1. the gas-phase ligand exchange HfF4 + SiH(CH3)3 → HfHF3 + SiF(CH3)3: PBE0-D3(BJ)//ωB97X-D3(BJ) (remark: not checked against measurements) activation enthalpy at 298 K (from separated reactants, singlet path) 75.3 kJ/mol
2. protonolysis reaction Ti(CH3)Cl3(g) + H2O2(g) → Ti(OOH)Cl3(g) + CH4(g): PW6B95-D3(BJ)//ωB97X-D3(BJ) (remark: the same calculation in ωB97M-V missed its lab check on activation energies) activation enthalpy at 298 K (from separated reactants, singlet path) 26.4 kJ/mol
3. gas-phase oxidative addition of H2O to MoBr4 to form MoH(OH)Br4: ωB97M-V//ωB97X-D3(BJ) (remark: this method missed its lab check on activation energies; a lower saddle may exist) activation enthalpy at 298 K (from separated reactants, singlet path) 218.6 kJ/mol
4. gas-phase silylation Pt(MeCp)(CH3)3 + Si2Cl6 → Pt(SiCl3)(MeCp)(CH3)2 + SiCl3CH3: ωB97M-V//ωB97X-D3(BJ) (remark: not checked against measurements; part of the path wasn't followed, so the barrier may be higher; a far lower saddle may exist) activation enthalpy at 298 K (from separated reactants, singlet path) 190.7 kJ/mol
5. ligand redistribution SiH2I2(g) + Al(CH3)2Cl(g) → SiHClI2(g) + AlH(CH3)2(g): PBE0-D3(BJ)//ωB97X-D3(BJ) (remark: not checked against measurements; the saddle lies below the separated products) activation enthalpy at 298 K (from separated reactants, singlet path) 61.3 kJ/mol
6. silyl-transfer reaction NiCl2 + SiH2Cl2 → Ni(SiHCl2)Cl + HCl in the gas phase: r²SCAN-D4//ωB97X-D3(BJ) (remark: not checked against measurements; the saddle lies below the separated products) activation enthalpy at 298 K (from separated reactants, triplet path) 75.6 kJ/mol
7. the gas-phase ligand exchange Ru(Me-amd)2(CO)2 + SiH2I2 → Ru(Me-amd)I(CO)2 + SiH2IN(C(CH3)(NCH3))(CH3), Me-amd: N,N'-dimethylacetamidinate: r²SCAN-D4//ωB97X-D3(BJ) (remark: not checked against measurements) activation enthalpy at 298 K (from separated reactants, singlet path) 0.6 kJ/mol